Within GGA-PBEsol, K2FeRuO6 [R3m] is found to have a D(E) averaged from about 0.2 eV below to about 0.2 eV above E_F of 0.347 states/eV per atom, a spin polarization near the Fermi level of -23.79 % and a highest spin moment of any atom of 1.163 μ_B.

Ga3Al2P4As [R3m] was studied in r²SCAN, where its m_h* (harmonic average over directions) equals 0.263 m_0.

Within r2SCAN+SOC, Zr5IrGa2 [I4/mmm] is found to have a cell volume per atom of 19.2 Å3/atom.

CdBiAsO5 [P-1] (under biaxial strain of -1.5% in the (001) plane) was studied in r²SCAN, where its effective mass of electrons equals 0.96 m_0.

Ti3Te4 [R-3m] was studied in HSE12s, where its D(E) averaged from about 0.2 eV below to about 0.2 eV above E_F equals 0.568 states/eV per atom.

Within vdW-DF3-opt1, Au6InO8 [Fm-3m] is found to have a cell volume per atom of 16.5 Å3/atom.

double perovskite Cs2KInF6 was studied in PET-OMat-S (machine-learned potential), where its bulk modulus equals 30 GPa.

Zr2HgGa [P4/mmm] was studied in PET-OMat-S (machine-learned potential), where its bulk modulus equals 101 GPa.